DFT results

Calculations on LaOs4As12 (Im-3, cubic) (geometry optimized at the r²SCAN level) with PBEsol + Boltzmann transport with a constant mean free path (remark: not checked against measurements) yield a transverse orbital magnetoresistance Δρ/ρ (averaged over three axes, with field times mean free path at 100 T nm) of 1.9 %, a transverse orbital magnetoresistance Δρ/ρ (averaged over three axes, with field times mean free path at 1000 T nm) of 39 %, a longitudinal orbital magnetoresistance Δρ/ρ (averaged over three axes, with field times mean free path at 100 T nm) of 0.81 % and a longitudinal orbital magnetoresistance Δρ/ρ (averaged over three axes, with field times mean free path at 1000 T nm) of 11 %.
With r2SCAN meta-GGA, we obtain for a Ga atom (bonded to 5 O; 3.79 Å from the defect) at an O vacancy (charge 0; the missing O was bonded to 1 In, 2 Ga and 1 Zn; nearest metals In at 1.4 Å, Ga at 1.8 Å, Zn at 2.5 Å, Ga at 2.5 Å and Ga at 3.5 Å) in a-InGaZnO (In:Ga:Zn = 1:2:1) (remark: such values missed their lab check; a learned potential made the glass) a quadrupole coupling C_Q of ⁷¹Ga of -10.0 MHz and a field-gradient asymmetry η of 0.51.
Calculations on the Σ21 (4-21)[11-2] symmetric tilt grain boundary in diamond-cubic Ge with r2SCAN meta-GGA yield a shortest Ge-Ge distance of 2.37 Å.
Calculations on an O atom (bonded to 2 Si at 1.59 to 1.65 Å with an angle of 165°; 1.6 Å from the defect's centre; 0.3 Å into the amorphous SiO2 from the interface) at a Si dangling bond (backed by two Si and one O) (charge +1; 1.0 Å into the Si from the interface) in a stack of SiO2 on Si(001) under 1.5% biaxial tension with HSE06 ΔSCF (remark: atoms' shifts narrowly missed their lab check; one small model of the interface) yield a core-level O 1s binding-energy shift (relative to the same atom without the defect) of 0.93 eV.
With r2SCAN+rVV10, we obtain for monoclinic Hf0.5Zr0.5O2 (P21/c) alloyed with Y and Ta at 12.5% and 12.5% of the metal sites, respectively (stress-free, Hf12Zr12Y4Ta4O64 SQS supercell, one configuration) (remark: not checked against measurements) a Hill bulk modulus of 162 GPa and a Hill shear modulus of 93 GPa.
Calculations on an isolated pair of neutral Si and Ti atoms (lowest electronic state found, relative to the separate atoms) with scalar-relativistic Hartree-Fock (remark: not checked against measurements) yield an interaction energy (0.45 Å apart) of 927.8 eV, an interaction energy (0.5 Å apart) of 690.2 eV, an interaction energy (0.6 Å apart) of 414.2 eV, an interaction energy (0.7 Å apart) of 271.3 eV, an interaction energy (0.8 Å apart) of 179.1 eV and an interaction energy (0.9 Å apart) of 116.2 eV.
With r2SCAN+rVV10, we obtain for the ligand transfer O* + BBr3 → O-BBr2* + Br*, which hands Br to a top Mo atom (originally bonded to 6 O) on bare (010) face of alpha-phase MoO3 (1.29 nm² slab cell) (remark: the slab may be too thin) a Br-Mo distance at the transition state (a bond that the reaction forms) of 3.04 Å, a B-O distance at the transition state (a bond that the reaction forms) of 1.46 Å, a B-Br distance at the transition state (a bond that the reaction breaks) of 2.11 Å and a lower bound on the transition state's imaginary frequency of 70 cm-1.
With HISS, we obtain for oxygen vacancy (V_O) close to the interface between amorphous SiO2 and amorphous InGaZnO4 (2.2 Å deep in the a-InGaZnO4 layer measured from interface 1, bonded to 1 Ga, 1 In and 1 Zn) (remark: one site in one model; the glass itself may hold the carrier; a lower structure may be missing; the same calculation in HSE06 missed its lab check) a transition level above valence band of amorphous InGaZnO4 (+2/0) of 3.15 eV.
With one-shot HSE06 on r2SCAN+rVV10 orbitals and geometries, we obtain for a free-standing (001) film of 6 cation layers cut from polar orthorhombic (Pca21) HfO2 (polar axis c, with 1 × (F⁻ added on the positive face and H⁺ added on the negative face) per 26 Å² cell) (remark: not checked against measurements; sensitive to the arrangement of H; the k-mesh can miss a band edge) an ionisation energy (polarization's positive face) of 7.10 eV, an ionisation energy (polarization's negative face) of 7.19 eV, an electron affinity (polarization's positive face) of 2.01 eV, an electron affinity (polarization's negative face) of 2.10 eV and a calculated band gap (counting any surface states) of 5.09 eV.
With HISS, we obtain for interstitial H in amorphous In-Ga-Zn oxide (In:Ga:Zn = 2:1:1) (171-atom sample no. 3, Fermi level at the conduction band minimum, against ½H2) (remark: a learned potential made the glass; not checked against measurements) a formation energy at the most stable site (charge +1) of -1.10 eV, a formation energy at the most stable site (charge -1, counting only the hydride at -1) of 0.40 eV and a formation energy at the most stable site (charge -1, as a hydroxyl beside two trapped electrons) of 0.17 eV.
Calculations on gaseous Cu(PH3) (name: (phosphine)copper) with B2GP-PLYP-D3(BJ)//ωB97X-D3(BJ) (remark: not checked against measurements) yield a vertical ionization energy of 5.87 eV, an adiabatic ionization energy of 5.79 eV, a vertical electron affinity of 0.33 eV, an adiabatic electron affinity (the anion is in loosely held pieces) of 0.73 eV and an anion vertical detachment energy (the anion is in loosely held pieces) of 1.19 eV.
With PBE0-D3(BJ)//ωB97X-D3(BJ), we obtain for the product complex of the gas-phase ligand exchange RhCl(CO)2 + SiH2Cl2 → RhH(CO)2 + SiHCl3 (singlet) (remark: not checked against measurements) an enthalpy at 298 K relative to the separated reactants of -107.9 kJ/mol.
With HSE06 hybrid DFT, we obtain for oxygen in an interstitial position (O(i)) in wurtzite AlN (charge -1, spin 1/2, about Cs symmetry, nucleus: N with 4 Al at 1.77 to 2.05 Å and 1 O at 2.03 Å, with the most spin) (remark: this charge is never the stable one) a principal ¹⁴N hyperfine value (smallest in size) of -9.78 MHz, a principal ¹⁴N hyperfine value (middle in size) of -10.1 MHz, a principal ¹⁴N hyperfine value (largest in size) of 86.9 MHz and a core-polarization part of the isotropic ¹⁴N hyperfine coupling of -32.7 MHz.
Calculations on Cl⁻ binding to [ZrCl(H2O)7]³⁺ in water to give [ZrCl2(H2O)6]²⁺ and H2O with DLPNO-CCSD(T)/CBS//B3LYP-D4 plus ωB97M-V/SMD solvation with no outer waters (remark: the same calculation in ωB97M-V/SMD missed its lab check; the method's mean absolute error on like measurements is 9.5 log units) yield a log10 of the binding constant at 25 °C of 11.2.
With harmonic transition-state theory on rev-vdW-DF2, we obtain for the surface step CH3C* + O* → CH2C* + OH* on the (10-15) face of ruthenium (remark: this method missed its lab check on barriers) a log10 of the forward rate constant in s⁻¹ (200 °C, per site at unit coverages) of 1.2, a log10 of the forward rate constant in s⁻¹ (300 °C, per site at unit coverages) of 3.1, a log10 of the forward rate constant in s⁻¹ (400 °C, per site at unit coverages) of 4.4 and a log10 of the backward rate constant in s⁻¹ (300 °C, per site at unit coverages) of 2.5.
Calculations on silicon-site potassium (K(Si)) in zinc-blende SiC (charge state +1, 2 unpaired electrons) with HSE06 hybrid DFT yield a distance from K to C (the 4 nearest C) of 2.32 Å and a stretching force constant between K and C (the 4 nearest C) of 6.3 eV/Å².
Calculations on BuSH adsorbed on amorphous SiO2 with 4.1 F per nm² (0.69 intact molecules per nm²) with HSE06-D3//r2SCAN+rVV10 (remark: not checked against measurements; one small patch, and a learned potential made the glass; the surface is metastable, as it has a lower form) yield an adsorption energy (negative if bound) of -0.73 eV.
Calculations on In2O3 (cubic, Ia-3) with a substitutional Sb content of 9.5×10²⁰/cm³ (3.12% of In lattice sites) (neutral impurity under periodic boundary conditions, site surrounded by 6 O, site-symmetry group -3, cell held at the undoped r2SCAN lattice, without spin-orbit coupling) with r2SCAN meta-GGA (remark: the same calculation in HSE06 missed its lab check; another form is close in energy, and other methods may prefer it) yield a calculated change in the band gap (undoped host with as many electrons in jellium) of -0.042 eV, a rise of the absorption edge (undoped host with as many electrons in jellium) of 1.684 eV, an optical effective mass (undoped host with as many electrons in jellium) of 0.462 m_e and a unscreened plasma energy (undoped host with as many electrons in jellium) of 2.39 eV.
Calculations on A15 Nb3Bi (geometry optimized at the r²SCAN level) with LAK yield a mean Fermi velocity of 3.30 ×10⁵ m/s.
With transition-state theory on rev-vdW-DF2//r2SCAN+rVV10, we obtain for the reaction SiMe2(C2H4CF3)(NMe2) → SiMe2(C2H4CF3)* + NMe2* (SiMe2(C2H4CF3)(NMe2) = (dimethylamino)dimethyl(3,3,3-trifluoropropyl)silane) on bare W(110) (1.13 nm² cell, gas at 10 Pa) (remark: this method missed its lab check on sticking probabilities; a lower path may exist; crowded by its periodic images; the product can fall back, so it assumes a further step that takes 1 s; with estimated vibrations) a log10 of the net rate per site in s⁻¹, ignoring competing reactions (150 °C) of 3.0, a log10 of the net rate per site in s⁻¹, ignoring competing reactions (250 °C) of 1.6, a log10 of the net rate per site in s⁻¹, ignoring competing reactions (350 °C) of 0.3 and a log10 of the net rate per site in s⁻¹, ignoring competing reactions (450 °C) of -2.0.
Calculations on a defect pair of silicon-site boron and nitrogen-site carbon (B(Si)–C(N)) in beta-Si3N4 (charge +1, spin 1/2, on the N site with 3 Si at a mean 1.73 Å, about C1 symmetry, nucleus: Si with 4 N at 1.70 to 1.91 Å, 2.71 Å from the atom with the most spin) with DD-PBE0 on HSE06 geometries (remark: the isotropic part lacks core polarization) yield an isotropic ²⁹Si hyperfine coupling a of -20.3 MHz and an axial ²⁹Si hyperfine coupling b (A∥ = a + 2b) of -2.10 MHz.
With PBE0-D3(BJ)/SMD//B3LYP-D4, we obtain for the aqueous oxidation of the Si-H bond of Si(SiH3)3-H (a cluster model of silicon) by H2O2 (3 further explicit waters, etchant at 1 mol/L, multistep oxidation) (remark: this method missed its lab check; the change with temperature is unreliable) a log10 of the Eyring rate per bond in s⁻¹ (80 °C, 1 mol/L of etchant) of -9.3.
With optB88-vdW//rev-vdW-DF2, we obtain for AlF2I* → AlF2* + I* on Al/Ir-terminated IrAl(110) (remark: the same calculation in rev-vdW-DF2 missed its lab check; a pose with a barely broken bond is lower; DFT didn't follow the whole path) an activation barrier from the adsorbed reactant of 0.05 eV.
With HSE06 on r2SCAN geometries, we obtain for a Ga atom (neighbours O at 1.80, 1.87, 1.87 and 1.89 Å; nearest metal Ga at 3.11 Å; 4.17 Å from the defect) at an O vacancy (charge +1; the missing O was bonded to 2 In, 1 Ga and 1 Zn; nearest metals In at 1.9 Å, Zn at 2.2 Å, In at 2.4 Å, Ga at 2.6 Å and Ga at 3.7 Å) in amorphous In-Ga-Zn oxide (In:Ga:Zn = 2:3:1) (remark: a learned potential made the glass; it may ionize in a larger cell; this form is never the stable one in HSE06) a net s spin on the atom (in its PAW sphere) of 0.004 electrons, a net p spin on the atom (in its PAW sphere) of 0.003 electrons and a net d spin on the atom (in its PAW sphere) of 0.001 electrons.
With r2SCAN+rVV10, we obtain for Pt single atom + 2 V_Se2 (adjacent columns) in free-standing 1H-WSe2 monolayer (remark: not checked against measurements; leaving the opening costs more) a barrier to pass through the sheet from where it lands of 0.66 eV.
Calculations on a Pt(111)/a-SiO2/Pt(111) sandwich structure (at interface 2) with LAK (remark: one small model of the interface; run without spin; the same calculation in HSE06 failed its lab check on electron barriers) yield a hole barrier from the Fermi level to the oxide's VBM of 2.84 eV.
With PBEsol + Boltzmann transport, we obtain for ordered Mg0.5Zn0.5Ag (Fm-3m, cubic) (remark: the same calculation in r2SCAN missed its lab check) an electron mean free path at 295 K, as ρλ over the phonon-limited resistivity of 18.5 nm and a current-weighted electron mean free path at 295 K of 19.5 nm.
Calculations on the reaction MoOCl4 → MoOCl4* (between the inhibitors) at a full inhibitor layer of butanethiol (bound by BuSH → C4H9S* + ½ H2; 5.9 per nm²) on bare Mo(110) surface (in-plane cell area 1.54 nm²) with optB88-vdW//r2SCAN+rVV10 (remark: not checked against measurements; the inhibitors move aside, over an unknown barrier) yield a reaction energy (from the separated reactants to the adsorbed products) of -1.54 eV.
Calculations on gas-phase ligand exchange between TaCl5 and SiH2I2 to form TaCl4I and SiH2ClI with transition-state theory with Eckart tunneling on PBE0-D3(BJ)//ωB97X-D3(BJ) (remark: not checked against measurements) yield a log10 of the rate constant in cm³ molecule⁻¹ s⁻¹ (100 °C, high-pressure limit) of -23.9, a log10 of the rate constant in cm³ molecule⁻¹ s⁻¹ (200 °C, high-pressure limit) of -22.1, a log10 of the rate constant in cm³ molecule⁻¹ s⁻¹ (300 °C, high-pressure limit) of -20.9 and a log10 of the rate constant in cm³ molecule⁻¹ s⁻¹ (400 °C, high-pressure limit) of -20.1.
Calculations on the gas-phase protolysis Pt(CH3)3Cp + HCOOH → Pt(HCOO)(CH3)2Cp + CH4 with transition-state theory with Eckart tunneling on ωB97M-V//ωB97X-D3(BJ) (remark: this method missed its lab check on rates) yield a log10 of the reaction probability per collision (100 °C, high-pressure limit) of -23.8, a log10 of the reaction probability per collision (200 °C, high-pressure limit) of -20.3, a log10 of the reaction probability per collision (300 °C, high-pressure limit) of -17.9 and a log10 of the reaction probability per collision (400 °C, high-pressure limit) of -16.1.
Calculations on the gas-phase dissociation BBr3(NCMe)⁺ → BBr3 + MeCN⁺ (NCMe: acetonitrile) with ωB97M-V//ωB97X-D3(BJ) (remark: not checked against measurements) yield a dissociation energy at 0 K of 3.52 eV.
With DFT (PBEsol), we obtain for interstitial H at the coincidence interface of Al3Sc(111) with Ti-terminated TiN(111) (one solute atom per 0.87 nm², matched at 1:4 surface cells, rotated by 0°, TiN strained by -3.4% and -3.4%) (remark: the same calculation in r2SCAN missed its lab check; an idealized interface, with no sites tried inside the TiN; the conductor would break within itself first) a Rice-Wang change in the work of separation per solute atom (negative if embrittling) (solute on the Al3Sc fracture surface) of 0.20 eV.